Calculations on Ta–O bond cleavage in TaO(OH)2-OTaO(OH)2 (a cluster model of Ta2O5) by OH⁻ in aqueous solution (2 further explicit waters, etchant at 1 mol/L, hydrolysis) with r²SCAN-D4/SMD//B3LYP-D4 (remark: this method missed its lab check; includes the metal's uptake of water; the metal may hold too few waters; forms with a further bridge, which can be much lower, were left out) yield a ΔG(separated reactants → reactant complex) at 25 °C of -121.4 kJ mol⁻¹ and a Gibbs free energy change from the separated reactants to the product complex at 25 °C of -76.5 kJ mol⁻¹.
Calculations on the band of the symmetric C-H stretch of CH3 bonded to N (2 modes per cell) at the reacting site before the step O-H* + O-SiMe2(NMe2)* → (O)2SiMe2* + HNMe2 (earlier: SiMe2(NMe2)2 binds at O-H and loses NMe2 as HNMe2) on hydroxylated α-Al2O3(0001), with 15.3 bridging OH per nm² (1.4 nm² cell) with r²SCAN+rVV10 yield an average length of the stretching bonds of 1.101 Å and a Cartesian interatomic force constant along the bond of 27.5 eV/Å².
With PBE0-D3(BJ)/SMD//B3LYP-D4 with 12 explicit outer waters, we obtain for the aqueous-phase complex formation step [CoBr(H2O)5]⁺ + Br⁻ ⇄ [CoBr2(H2O)4] + H2O (remark: the same calculation in ωB97M-V/SMD missed its lab check; the method's mean absolute error on like measurements is 3.3 log units) a lg K for complex formation at 25 °C of -2.2.
Calculations on a shorted Hf0.5Zr0.5O2-based FeCAP (Pca21 phase, (111) orientation) with Rh(111) electrodes (6 cation planes thick, ordered alloy, fcc Rh strained to fit the film, abrupt single-domain model, polarization counted from cubic fluorite, with 1/2 H added for each outermost cation at its top interface, polarized toward the top interface) with LDA on r²SCAN+rVV10 geometries (remark: the same calculation in HSE06 missed its lab check) yield an electron barrier height for polarization directed away from the interface of 1.75 eV, an electron barrier height for polarization directed toward the interface of 1.83 eV, a hole injection barrier at the electrode from which the polarization points away of 2.23 eV and a p-type SBH (polarization into the interface) of 2.15 eV.
Calculations on the band of the Si-O stretch of O bonded to Hf and Si (one mode per cell) at the reacting site after the step O-H* + Hf(MeCp)2Me(OMe) → O-Hf(MeCp)2(OMe)* + CH4 on α-cristobalite SiO2(101) with 4.9 single silanols per nm² (1.6 nm² cell) with PBEsol (remark: not checked against measurements; another conformer than in r2SCAN+rVV10; the product may have lower forms) yield an integrated IR absorption intensity per cell, polarised along the surface normal of 240 km/mol.
Calculations on an unsupported (111) nanosheet comprising 6 cationic layers of m-HfO2 (P21/c) (bare, doped with 1 Al for Hf and 1 interstitial H per 49 Å² cell, dopants in the outermost cation layer) with LDA on r²SCAN+rVV10 geometries (remark: the same calculation in r2SCAN+rVV10 missed its lab check) yield a dopant site energy relative to the mid-film position (negative = more stable) of -1.005 eV per Al.
With r²SCAN on HSE06 geometries, we obtain for the lithium–fluorine complex (Li_Zn–F_i) in GaInO4Zn (space group No. 10) (Ga and Zn ordered in rows, charge +1, spin 3/2, about C1 symmetry) a combined contribution of all fluorine atoms to the net spin magnetisation of 0.05 electrons, a combined contribution of all gallium atoms to the net spin magnetisation of -0.05 electrons, a combined contribution of all indium atoms to the net spin magnetisation of -0.01 electrons, a combined contribution of all lithium atoms to the net spin magnetisation of 0.00 electrons, a combined contribution of all oxygen atoms to the net spin magnetisation of 2.89 electrons and a combined contribution of all zinc atoms to the net spin magnetisation of 0.11 electrons.
Calculations on Si diffusion along the coincidence interface of Ru(0001) with Ti-terminated TiN(111) (matched at 16:13 surface cells, rotated by 13.9°, TiN strained by 0.3% and 0.3%) with RPBE (remark: the same calculation in r2SCAN missed its lab check; an idealized interface) yield an activation energy for diffusion along [2-1-10] (including any defect formation energy) of 3.31 eV, an activation energy for diffusion along [01-10] (including any defect formation energy) of 3.31 eV, a minimum activation energy over directions, referenced to bulk diffusion of -0.71 eV and an activation energy in the easiest direction minus the bulk value, plus the segregation energy of -1.30 eV.
With transition-state theory on rev-vdW-DF2//r²SCAN+rVV10, we obtain for the reaction CH3* → CH2* + H* (decomposition of an adsorbed fragment; the group's H moves to a surface As atom that is bonded to its site, and its C atom bonds to a surface In atom that is two bonds from its site) at two bonded surface atoms (In-CH3 and As-H) on otherwise clean (110)-oriented InAs surface (1.57 nm² cell) (remark: r2SCAN+rVV10 missed its lab check on barriers) a log10 of the rate coefficient for crossing the barrier, in s⁻¹, at 400 °C of -9.4, a log10 of the rate coefficient for crossing the barrier, in s⁻¹, at 550 °C of -5.3 and a log10 of the rate coefficient for crossing the barrier, in s⁻¹, at 700 °C of -2.5.
With PBEsol ΔSCF on HSE06 geometries, we obtain for an O atom (bonded to 2 Si at 1.62 to 1.67 Å with an angle of 129°; 1.9 Å from the defect's centre; 5.2 Å into the amorphous Si4O5N2 from the other interface) at a Si dangling bond (backed by two N and one O) with added F (charge 0; 4.1 Å into the amorphous Si4O5N2 from the interface) in a stack of Si4O5N2-covered Si(001) (remark: atoms' shifts narrowly missed their lab check; one small model of the interface) an O 1s BE shift (reference: mean peak position inside the amorphous Si4O5N2, defect absent) of 0.50 eV, an O 1s initial-state shift with respect to the average binding energy in the interior of the amorphous Si4O5N2 without the defect of 0.51 eV and a total minus initial-state O 1s BE shift, both measured from the mean line inside the amorphous Si4O5N2 with the defect absent of -0.01 eV.
Calculations on H_i defect in amorphous In-Sn oxide, cation ratio In:Sn = 1:1 (mean over sites) with HSE06 (relaxed in HSE06) (remark: a learned potential made the glass; not checked against measurements; leaves out levels buried in the valence band, so may be too shallow; some of its traps are shallow in r2SCAN, and may ionise in a larger cell) yield a KS defect level (filled) relative to CBM, q = -1, hydroxyl configuration beside two trapped electrons of -0.76 eV.
Calculations on the reaction Ir(acac)* → Ir* + acac* on Ir(100) (acac: acetylacetonate) with harmonic transition-state theory on r²SCAN+rVV10//rev-vdW-DF2 (remark: the same calculation in rev-vdW-DF2 missed its lab check on barriers; no saddle was found on the path) yield a log10(kf/s⁻¹) at 200 °C of 4.4, a log10(kf/s⁻¹) at 300 °C of 6.2, a log10(kf/s⁻¹) at 400 °C of 7.4 and a log10 of the reverse rate constant in s⁻¹ at 300 °C, per site at unit coverages of 7.4.
Calculations on the elementary step *Al(CH3)3 + *MoO2I2 → *Al(CH3)3I + *MoO2I on the Mo(111) surface with rev-vdW-DF2 (remark: this method missed its lab check; a bond is so stretched that an adsorbate may be little more than its pieces; the barrier may be far too high, as the path may not begin at the reactant's lowest pose; only an estimate, as no saddle converged; further bonds break past the saddle) yield an Ea relative to separately adsorbed reactants of 3.23 eV.
With r²SCAN-D4//ωB97X-D3(BJ), we obtain for the gas-phase dissociative ionization e⁻ + Sn(tBu)(NMe2)2 → Sn(tBu)(NMe2) + NMe2⁺ (rearranged) + 2 e⁻ (remark: not checked against measurements) a thermochemical threshold Eth(0 K) of 7.18 eV.
Calculations on Ir on Si's site in beta-Si3N4 (space group P63/m) (charge +1, no free-carrier scattering, 1e20 defects/cm³) with r²SCAN + T-matrix and Boltzmann transport (remark: this method missed its lab check on dopants that give free carriers; this method makes the pure crystal's conductivity far too high) yield a mean phonon-defect scattering rate τ⁻¹ at 2 THz from the mass perturbation VM alone of 7.5 ns⁻¹, a mean phonon-defect scattering rate τ⁻¹ at 3 THz from the mass perturbation VM alone of 110 ns⁻¹, a mean phonon-defect scattering rate τ⁻¹ at 4 THz from the mass perturbation VM alone of 430 ns⁻¹, a mean phonon-defect scattering rate τ⁻¹ at 6 THz from the mass perturbation VM alone of 140 ns⁻¹, a mean phonon-defect scattering rate τ⁻¹ at 8 THz from the mass perturbation VM alone of 83 ns⁻¹ and a mean phonon-defect scattering rate τ⁻¹ at 12 THz from the mass perturbation VM alone of 71 ns⁻¹.
With r²SCAN, we obtain for an In atom (bonded to 5 O at 2.09 to 2.19 Å) in amorphous In-Ga oxide (In:Ga = 1:2) (defect-free, quenched sample 8) (remark: such values missed their lab check, which had only other elements; a learned potential made the glass) an indium-115 quadrupolar coupling C_Q of 65 MHz and a ηQ of 0.35.
With r²SCAN on r²SCAN+rVV10 geometries, we obtain for a surface Si atom (bonded to O and 2 Ge, and to C of the adsorbate; 1.3 Å below the adsorbate-free surface's top heavy atom) beside reacted C2H4 (inserted into a surface Ge-Si bond) on (OH + H)/Si0.5Ge0.5(100) (Si–OH and Ge–H on each dimer, alternate sides of the row) (coverage 0.82 per nm²) (remark: one random arrangement of the alloy; other products may be lower) an atoms-in-molecules (AIM) charge on Si in the ground state of 1.80 e and a Bader charge of Si with the core hole (hole charge included) of 0.95 e.
Calculations on the gallium–germanium complex (GaZr–GeZr) in baddeleyite (O2Zr) (charge 0, spin 1/2, about C1 symmetry, nucleus: Zr with 7 O at 2.02 to 2.37 Å, 2.37 Å from the atom with the most spin) with HSE06 (remark: a lower, rearranged state exists; the sign means little, as η is near 1) yield a ⁹¹Zr quadrupole coupling constant CQ of -49.7 MHz and a quadrupolar asymmetry parameter ηQ of 0.93.
With RPBE, we obtain for Al substituting for Mo at the coincidence interface of tetragonal MoSi2(110) with Ti(0001) (one solute atom per 0.71 nm², matched at 4:9 surface cells, rotated by 0.1°, Ti strained by 2.8% and 2.5%) (remark: not checked against measurements; an idealized interface, with no sites tried inside the Ti) an E_seg,min (from a substitutional site in bulk MoSi2, negative if bound) of -2.26 eV.
With r²SCAN, we obtain for a Ga atom (neighbours O at 1.81, 1.85 and 1.86 Å; H at 1.62 Å; nearest metal Ga at 2.95 Å; 1.62 Å from the defect) at an O vacancy holding two H (charge 0; as two H on metals; the missing O was bonded to 3 Ga and 1 Zn; nearest metals Ga at 1.7 Å, Ga at 2.0 Å, Ga at 2.4 Å, Zn at 2.7 Å and Ga at 3.5 Å) in amorphous 1:4:1 indium-gallium-zinc oxide (remark: not checked against measurements; a learned potential made the glass; with the core hole its sign may differ) an initial-state contribution to the Ga 1s binding energy shift from the average over Ga atoms in the defect-free film of 0.20 eV and an initial-state Ga 1s core-level shift (CLS) from the same atom's binding energy in the pristine structure of 0.28 eV.
Calculations on a Zn atom (bonded to 4 O; 3.88 Å from the defect) at an O vacancy (charge +2; the missing O was bonded to 1 In and 2 Zn; nearest metals Zn at 1.9 Å, Zn at 2.2 Å, Zn at 2.6 Å, In at 3.0 Å and In at 3.4 Å) in amorphous 1:1:4 indium-gallium-zinc oxide with r²SCAN (remark: not checked against measurements; a learned potential made the glass; without the cell's charged background, about 0.2 eV higher per unit of positive charge; with the core hole its sign may differ) yield an initial-state contribution to the Zn 1s binding energy shift from the average over Zn atoms in the defect-free film of 0.19 eV and an initial-state Zn 1s core-level shift (CLS) from the same atom's binding energy in the pristine structure of -0.09 eV.
Calculations on a Ga atom (bonded to 4 O at 1.82 to 1.92 Å) in amorphous In-Ga oxide (In:Ga = 2:1) (defect-free, quenched sample 4) with HSE06 on r²SCAN geometries (remark: such values missed their lab check; a learned potential made the glass) yield a C_Q(⁷¹Ga) of -18.6 MHz.
With LAK on r²SCAN geometries, we obtain for an O atom (neighbours Ga at 1.82 Å (which has 3 O), Zn at 1.87 Å (4 O), Zn at 1.95 Å (4 O); 3.23 Å from the defect) at an O vacancy with one H 3.4 Å away (charge 0; as H on metal; the missing O was bonded to 1 Ga and 3 Zn; the metals nearest to the vacant site are Zn at 1.8 Å, Ga at 1.8 Å, Zn at 2.9 Å, Zn at 3.4 Å and Zn at 3.4 Å) in amorphous 1:1:2 indium-gallium-zinc oxide (remark: not checked against measurements; a learned potential made the glass; this form is never the stable one in HSE06) a ¹⁷O isotropic hfcc of -50.5 MHz, a principal value of A(¹⁷O) with the smallest magnitude of -33.1 MHz, a ¹⁷O hyperfine coupling Ayy (intermediate-magnitude principal value) of -33.9 MHz and a ¹⁷O HFC tensor principal value of greatest magnitude of -84.6 MHz.
With HSE06 (partly with r²SCAN force constants) + T-matrix, we obtain for zirconium substituting for boron (ZrB) in zinc-blende BP (charge +1, Zr relaxed off the site) (remark: not checked against measurements; from a small supercell, whose images affect the defect strongly) a first (lowest) phonon-scattering resonance frequency, from phase shifts, whether sharp or broad of 4.2 THz.